reaction Zr(OH)$_4$(g) + e⁻ → Zr(OH)$_3$⁺(g) + OH⁻(g) + e⁻
functional: ωB97M-V//ωB97X-D3(BJ)
remark: not checked against measurements
thermochemical threshold energy at 0 K: 10.00 eV

wurtzite-structure AlN containing 16.7 at.% calcium and 16.7 at.% silicon relative to total cations, (0001) thin film under +1% biaxial strain, one quasirandom Al$_{32}$Ca$_8$Si$_8$N$_{48}$ supercell
functional: r2SCAN
remark: not checked against measurements
static permittivity perpendicular to c (at fixed strain): 9.43
static permittivity along c (at fixed strain): 11.01

amorphous InZnO_x (In/Zn = 1/5), O atom (bonded to 4 Zn; 3.96 Å from the defect) at an O vacancy holding one H (charge -1; as H on metal; the missing O was bonded to 4 Zn; nearest metals Zn at 1.8 Å, Zn at 1.9 Å, Zn at 2.2 Å, Zn at 2.8 Å and Zn at 3.4 Å)
functional: r2SCAN
remark: not checked against measurements; a learned potential made the glass; it may ionize in a larger cell; metals trap two of the electrons, and in HSE06 such forms are almost never as stable as charge +1; without the cell's charged background, about 0.2 eV higher per unit of positive charge; with the core hole its sign may differ
initial-state O 1s binding-energy shift (relative to its element's mean in the defect-free film): -0.44 eV
initial-state O 1s binding-energy shift (relative to the same atom without the defect): -0.32 eV

amorphous phase of In-Ga-Zn-O with 1:1:2 cation stoichiometry, O atom (bonded to 1 Ga and 3 Zn at 1.87 to 2.21 Å), quenched structure 3, no defects
functional: r2SCAN with semicore states
remark: such values missed their lab check; a learned potential made the glass
quadrupole coupling C_Q of ¹⁷O: -4.57 MHz